DFT results

Compound & Case & Functional & Remark & Result \\
\hline
CH$_3$C(CH$_2$)OH* → CH$_3$C(CH)OH* + H* on Ru(10$\bar{1}$1) & - & r2SCAN+rVV10//rev-vdW-DF2 & not checked against measurements & energy of reaction with all species adsorbed separately -0.52 eV \\
the reaction CF3C(O)CCO* → CC(CF3)O* + CO* on Ir(211) & - & optB88-vdW//rev-vdW-DF2 & not checked against measurements & energy of reaction with all species adsorbed separately -1.20 eV \\
bond-breaking step that turns adsorbed CH$_2$ into adsorbed CH plus hydrogen adatom on Co/Si-terminated CoSi(100) & - & RPBE//rev-vdW-DF2 & not checked against measurements & energy of reaction with all species adsorbed separately 0.38 eV \\
dissociation of adsorbed CH$_3$C(CH$_2$)C(CH$_2$)CH$_2$ into adsorbed CH$_2$C(CH$_2$)C(CH$_2$)CH$_2$ and adsorbed H on the Ru/Si-terminated (110) surface of CsCl-type RuSi & - & optB88-vdW//rev-vdW-DF2 & not checked against measurements & energy of reaction with all species adsorbed separately 0.54 eV \\
surface decomposition of CHNH* to CNH* + H* on the Si termination of NiSi$_2$(111) & - & r2SCAN+rVV10//rev-vdW-DF2 & not checked against measurements & energy of reaction with all species adsorbed separately 0.65 eV \\
bond-breaking step that turns adsorbed AlHCl into adsorbed AlH plus chlorine adatom on Al/Ir-terminated IrAl(110) & - & r2SCAN+rVV10//rev-vdW-DF2 & this method puts whole depositions too far uphill; a bond is so stretched that an adsorbate may be little more than its pieces & energy of reaction with all species adsorbed separately 1.15 eV \\
amorphous SiO$_2$ with 4.1×10¹⁴ OH/cm² & reaction O-H* + SiH3(NSi2H6) → O-SiH2(NSi2H6)* + H2, 1.45 nm² cell & HSE06-D3(BJ)//r2SCAN+rVV10 & not checked against measurements; one patch of a glass that a learned potential made; the slab has a lower form & reaction energy to the adsorbed products, relative to the separated reactants -1.42 eV; overall reaction energy, separated reactants to separated products -1.35 eV; energy cost of desorbing the volatile by-product 0.07 eV \\
the reaction WOBr* → WO* + Br* on W(110) & - & optB88-vdW//rev-vdW-DF2 & this method puts whole depositions too far uphill & energy of reaction with all species adsorbed separately 0.51 eV \\
CH$_3$C* → CH$_3$* + C* on Si-terminated CoSi$_2$(111) & - & optB88-vdW//rev-vdW-DF2 & not checked against measurements; the surface itself rearranges & energy of reaction with all species adsorbed separately 0.52 eV \\
pristine Mo(110) & reaction [C4H7O]* + HfCl4 → Cl* + [C4H7O]HfCl3* at a full inhibitor layer of butanal (bound by butanal → C4H7O* + ½ H2; 5.9 per nm²), less one molecule per cell,, 1.54 nm² cell & r2SCAN+rVV10 & not checked against measurements; includes a rearrangement of the surface & reaction energy to the adsorbed products, relative to the separated reactants -0.64 eV \\
the reaction C6H6* → cyclo[CCHCHCHCHCH]* + H* on Rh(111) & - & r2SCAN+rVV10//rev-vdW-DF2 & not checked against measurements; the slab's lower magnetic state isn't used & energy of reaction with all species adsorbed separately 0.56 eV \\
amorphous Al$_2$O$_3$ with 7.2×10¹⁴ OH/cm² & reaction O-H* + WF6 → O-WF5* + HF at a full inhibitor layer of aniline (bound by aniline + OH* → C6H6N* + H2O; 4.5 per nm²), less one molecule per cell,, 1.11 nm² cell & r2SCAN+rVV10 & not checked against measurements; one patch of a glass that a learned potential made; other bonds change too; the slab has a lower form & overall reaction energy, separated reactants to separated products 0.06 eV \\
surface reaction cyclo[CH(SiI$_3$)CHCHCHCH]* → (C5H5)* + SiI$_3$* over the Si-terminated (110) plane of Mo$_3$Si & - & optB88-vdW//rev-vdW-DF2 & not checked against measurements & energy of reaction with all species adsorbed separately -0.60 eV \\
bare Cu(111) & reaction Ru(tmm)(CO)3 → Ru(tmm)(CO)2* + CO* (Ru(tmm)(CO)3 = tricarbonyl(trimethylenemethane)ruthenium) at a full inhibitor layer of methanesulfonic acid (bound by MeSO3H → CH3SO3* + ½ H2; 5.4 per nm²), 1.48 nm² cell & r2SCAN+rVV10 & not checked against measurements; a surface atom is drawn up, over an unknown barrier; the inhibitors move aside, over an unknown barrier; the reference layer relaxed to a lower form & reaction energy to the adsorbed products, relative to the separated reactants 1.35 eV \\
elementary step RuF$_2$(ads) + H(ads) → RuF(ads) + HF(ads) on the Al-terminated (100) surface of RuAl & - & rev-vdW-DF2 & this method puts whole depositions too far uphill & energy of reaction with all species adsorbed separately 1.50 eV \\
amorphous Si$_3$N$_4$ with surface densities of 4.3 NH$_2$ and 4.3 NH per nm² & reaction N-H* + SiMe2Cl2 → N-SiMe2Cl* + HCl (SiMe2Cl2 = dichlorodimethylsilane), 1.16 nm² cell & ωB97M-V//r2SCAN+rVV10 & not checked against measurements; its edge-sharing tetrahedra may be unusually reactive; one patch of a glass that a learned potential made; other bonds change too; the adsorbed by-product has given its proton to another atom; the slab has a lower form & reaction energy to the adsorbed products, relative to the separated reactants -1.31 eV; energy cost of desorbing the volatile by-product 1.00 eV \\
the reaction CO2* → CO* + O* on Si-terminated hexagonal MoSi2(10-11) & - & optB88-vdW//rev-vdW-DF2 & not checked against measurements & energy of reaction with all species adsorbed separately -1.08 eV \\
surface decomposition of AlH$_3$F* to AlH$_2$F* + H* on the Al termination of Al$_3$Ti(110) & - & RPBE//rev-vdW-DF2 & this method puts whole depositions too far uphill & energy of reaction with all species adsorbed separately -0.13 eV \\
slab of Ge(111) whose top-layer atoms are each capped with one H & etch step (*Ge)GeI3 → *GeI + GeI2(g) (GeI2 leaving), 1.25 nm² cell & HSE06-D3(BJ)//r2SCAN+rVV10 & not checked against measurements & reaction energy (to the adsorbed products, before desorption) 0.36 eV \\
clean (110) face of GaP & reaction Zn (adatom) + Ga (top layer) → Zn (top layer) + Ga (adatom) (an adatom's exchange into the top layer), 1.25 nm² cell & RPBE//r2SCAN+rVV10 & not checked against measurements & reaction energy (ΔE$_{rxn}$) 0.15 eV; ΔE to the best-site product found -0.22 eV \\
(001)-oriented tetragonal SrTiO$_3$ with a clean TiO$_2$-terminated surface & etch step HBr(g) → Br (on 1 Ti) + H (on 1 O) (HBr splitting its H-Br bond, starting over Ti and O), 1.21 nm² cell & ωB97M-V//r2SCAN+rVV10 & not checked against measurements & reaction energy from the separated reactants to the product -1.98 eV \\
hydroxylated monoclinic ZrO$_2$($\bar{1}$11) facet bearing 4.5 bridging OH groups per square nanometer & reaction [C4H9S]* + Ru(EtCp)2 → EtCp* + [C4H9S]Ru(EtCp)* (Ru(EtCp)2 = bis(ethylcyclopentadienyl)ruthenium) at a full inhibitor layer of butanethiol (bound by BuSH + OH* → C4H9S* + H2O; 3.0 per nm²), less one molecule per cell,, 1.33 nm² cell & HSE06-D3(BJ)//r2SCAN+rVV10 & not checked against measurements; the separated products may be too high & overall reaction energy, separated reactants to separated products 3.00 eV \\
the reaction Al(CH3CH(CH2)CH3)(CH3)* → Al(CH3)* + CH3CH(CH2)CH3* on Al-terminated Al3Ta(110) & - & optB88-vdW//rev-vdW-DF2 & this method puts whole depositions too far uphill & energy of reaction with all species adsorbed separately 0.22 eV \\
OH-terminated a-WO$_3$ (4.1 OH/nm²) as a model for tungsten native oxide & reaction C3H9Si* + H2 → C3H10Si + H* at a full inhibitor layer of (dimethylamino)trimethylsilane (bound by SiMe3(NMe2) + H* → SiC3H9* + C2H7N; 2.7 per nm²), 1.46 nm² cell & HSE06-D3(BJ)//r2SCAN+rVV10 & r2SCAN+rVV10 missed its lab check on layers' densities and losses; one patch of a glass that a learned potential made & reaction energy to the adsorbed products, relative to the separated reactants 1.09 eV; overall reaction energy, separated reactants to separated products 1.56 eV; energy cost of desorbing the volatile by-product 0.47 eV \\
Si0.5Ge0.5(100)-(2×1), with one F on each dimer atom & etch step (*Ge)SiF3 → *GeF + SiF2(g) (SiF2 leaving; once the site has reacted with 2 F2), at a site where one Si atom starts bonded to F at 1.56, F at 1.59, F at 1.59, Ge at 2.36 Å, 1.22 nm² cell & r2SCAN+rVV10 & this method missed its lab check on desorption; one random arrangement of the alloy; other bonds change too & ΔE$_{rxn}$ (to separated products) 3.46 eV \\
surface decomposition of SiHI* to SiH* + I* on the Si termination of NbSi$_2$(10$\bar{1}$2) & - & rev-vdW-DF2 & not checked against measurements & energy of reaction with all species adsorbed separately -0.71 eV \\
amorphous MgSiO3 & reaction Mg-O + HF → Mg-F + H-O of one molecule with one Mg-O bond, at one 2.03 Å bond picked as typical, with the attacked Mg bonded to 5 O, and the leaving O to 1 Si and 2 Mg at angles of 121° and 124° to the bond & r2SCAN on r2SCAN+rVV10 geometries & the same calculation in r2SCAN+rVV10 missed its lab check on reaction energies; a learned potential made the glass; other bonds change too; the search is unsure in glasses with a metal; the molecule falls apart with no barrier; the attacked bond doesn't fully break & ΔE$_r$ with respect to the isolated gas molecule and the empty glass host (exothermic if < 0) -0.50 eV \\
surface reaction CCC_ads → C2_ads + C$_{ads}$ at the Ni/Si-terminated (111) surface of NiSi & - & r2SCAN+rVV10//rev-vdW-DF2 & not checked against measurements; the surface itself rearranges & energy of reaction with all species adsorbed separately 0.09 eV \\
surface reaction Si$_3$H$_8$(ads) + Cl(ads) → SiH$_3$SiH$_2$SiH$_2$(ads) + HCl(ads) on Si-terminated PtSi(011) (lattice parameters b < a < c) & - & rev-vdW-DF2 & not checked against measurements & energy of reaction with all species adsorbed separately 0.57 eV \\
elementary step Ta(NH)Cl$_2$* → Ta(NH)Cl* + Cl* on the N-terminated (10$\bar{1}$1) surface of ε-phase TaN & - & r2SCAN+rVV10//rev-vdW-DF2 & this method puts whole depositions too far uphill & energy of reaction with all species adsorbed separately -0.15 eV \\
reaction HI* → H* + I* on Mo/N-terminated β-Mo2N(001) & - & rev-vdW-DF2 & not checked against measurements & energy of reaction with all species adsorbed separately -2.35 eV \\
decomposition of TiCl$_2$* into TiCl* and Cl* over Si/Ti-terminated TiSi$_2$(131) in the C54 phase (lattice constants ordered a < b < c) & - & RPBE//rev-vdW-DF2 & this method puts whole depositions too far uphill & energy of reaction with all species adsorbed separately 0.79 eV \\